Simulation summary

When a nitrogen–oxygen defect pair (N_As–O_As) in gallium arsenide GaAs (charge +1) is calculated with r²SCAN, the net Bader charge of one gallium atom located 4.2 Å from the centre of the defect is 0.83 e, the As Bader charge (mean of 2 atoms, 5.1 Å from defect centre) is -0.67 e, the As Bader charge (mean of 2 atoms, 5.4 Å from defect centre) is -0.68 e and the net Bader charge of one arsenic atom located 5.9 Å from the centre of the defect is -0.67 e.
When a fluorine–vacancy defect pair (F_O–V_O) in β-Ga2O3 (space group C2/m, No. 12) (charge +1, on the O site with 3 Ga at 1.84 to 1.94 Å) is calculated with r²SCAN, the net Bader charge of one gallium atom located 1.0 Å from the centre of the defect is 1.22 e, the net Bader charge of one gallium atom located 2.2 Å from the centre of the defect is 1.45 e, the net Bader charge of one oxygen atom located 2.4 Å from the centre of the defect is -1.28 e, the net Bader charge of one oxygen atom located 2.5 Å from the centre of the defect is -1.30 e, the net Bader charge of one gallium atom located 2.5 Å from the centre of the defect is 2.00 e and the net Bader charge of one oxygen atom located 3.0 Å from the centre of the defect is -1.29 e.
We ran r2SCAN on r2SCAN+rVV10 geometries on a Ga atom (bonded to 3 F, and to O of the surface) of intact adsorbed GaF3 on α-cristobalite SiO2(101) with 4.9 single silanols per nm² (coverage 0.61 per nm²) and found that its Bader charge on Ga in the ground state is 2.06 e, its final-state partial charge on Ga from Bader analysis, including the charge of the core hole is 2.53 e and its screening electrons gained by the adsorbate with the core hole (Bader count, which overstates charge transfer) is 0.17.
We ran r²SCAN on a gallium–magnesium defect pair (Ga_Zn–Mg_Zn) in monoclinic indium gallium zinc oxide InGaZnO4 (space group P2/m, No. 10) (Ga and Zn ordered in rows, charge +1, atom: Ga with 5 O at 1.86 to 2.25 Å, part of the defect) and found that its ground-state Bader charge of Ga is 1.93 e and its shift in the QTAIM atomic charge of Ga from its value in the defect-free crystal is 0.00 e.